Simulation summary

Si$_{2}$GeO$_{6}$ (space group C222) ((100) plane strained biaxially by -2%) was studied in HSE06@PBE, where its theoretical band gap equals 6.65 eV.